- AlAu in P6$_3$/mmc, using the AuSn cell parameters: DFT (r2SCAN) mean nearest-neighbour distance 2.834 Å, mean distance d$_{avg}$ of the 6 nearest atoms from the Al site 2.877 Å
- NbFr$_2$SeCl$_5$ in I4mm, under uniaxial strain of +3% in the [001] direction, other dimensions fixed: DFT (r2SCAN) mean nearest-neighbour distance 2.724 Å, minimum first-shell distance around Nb 2.335 Å, maximum first-shell Nb–neighbour separation r$_{max}$ 2.604 Å
- KRbCdZn2Se4 in Cm, on the lattice of KRbMgZn2Se4: DFT (r2SCAN) mean nearest-neighbour distance 2.691 Å, mean distance d$_{avg}$ of the 10 nearest atoms from the Cd site 3.102 Å
- Zn$_3$Rh$_6$NbHf$_2$ in Immm, under uniaxial strain of -2.25% in the [010] direction, other dimensions fixed: DFT (r2SCAN) mean nearest-neighbour distance 2.648 Å, minimum first-shell distance around Rh 2.632 Å, maximum first-shell Rh–neighbour separation r$_{max}$ 3.150 Å
- Cd2HgZnSe3S in Pmm2, +2.4% biaxial strain in the (001) plane, other dimensions held: hybrid DFT (HSE06) mean nearest-neighbour distance 2.568 Å, minimum first-shell distance around Hg 2.684 Å, maximum first-shell Hg–neighbour separation r$_{max}$ 2.709 Å
- GeTe$_2$ in P4$_2$/mnm: DFT (r2SCAN) mean nearest-neighbour distance 2.806 Å, cell parameter a 6.653 Å, unit cell dimension c 4.164 Å, mean distance d$_{avg}$ of the 3 nearest atoms from the Te site 2.812 Å
- VTiSi in P4/nmm, on the lattice of ZrTiSi: DFT (r2SCAN) mean nearest-neighbour distance 2.657 Å, mean distance d$_{avg}$ of the 5 nearest atoms from the V site 2.735 Å
- ZrIn$_2$F$_6$ in P$\bar{3}$m1, biaxially strained by -3.6% in the (0001) plane, cell otherwise fixed: r²SCAN+rVV10 mean nearest-neighbour distance 2.125 Å, minimum first-shell distance around In 2.515 Å, maximum first-shell In–neighbour separation r$_{max}$ 2.515 Å
- ordered Mg$_{0.5}$Zn$_{0.5}$O in R3m, under uniaxial strain of -4.5% in the [11$\bar{2}$0] direction, other dimensions fixed: DFT (r2SCAN) mean nearest-neighbour distance 1.937 Å, minimum first-shell distance around Zn 1.951 Å, maximum first-shell Zn–neighbour separation r$_{max}$ 1.959 Å
- NiNb$_4$ in C2/m, using the Nb$_4$Pd cell parameters: DFT (r2SCAN) mean nearest-neighbour distance 2.731 Å, mean distance d$_{avg}$ of the 14 nearest atoms from the Ni site 2.997 Å
- Al$_2$CuIrAg$_2$ in F222, using the Ru$_2$IrCuAl$_2$ cell parameters: DFT-PBEsol mean nearest-neighbour distance 2.476 Å, average Ag-site bond length (first coordination sphere) 2.582 Å
- In$_2$AgAsSe$_2$ in I$\bar{4}$m2, using the AgIn$_2$PSe$_2$ cell parameters: DFT (r2SCAN) mean nearest-neighbour distance 2.605 Å, mean distance d$_{avg}$ of the 4 nearest atoms from the As site 2.601 Å
- Sn$_2$Pb$_3$Se$_4$Te in R3m, +2.25% shear, axes [0001] and [1$\bar{1}$00]: DFT (r2SCAN) mean nearest-neighbour distance 2.968 Å, minimum first-shell distance around Sn 2.900 Å, maximum first-shell Sn–neighbour separation r$_{max}$ 3.233 Å
- Bi$_2$Sr$_3$Se$_4$Te$_2$ in R$\bar{3}$m, using the Sr$_3$Bi$_2$S$_4$Te$_2$ cell parameters: r²SCAN+D3(BJ) mean nearest-neighbour distance 3.026 Å, mean distance d$_{avg}$ of the 6 nearest atoms from the Se site 3.049 Å
- Pd$_3$Sc$_2$Ca in P4/mmm, using the CaSc$_2$Ni$_3$ cell parameters: DFT (r2SCAN) mean nearest-neighbour distance 2.749 Å, average Pd-site bond length (first coordination sphere) 2.950 Å
- HfPt2SSe5 in P3m1, on the lattice of TiPt2SSe5: r²SCAN+D3(BJ) mean nearest-neighbour distance 2.523 Å, mean distance d$_{avg}$ of the 6 nearest atoms from the Hf site 2.640 Å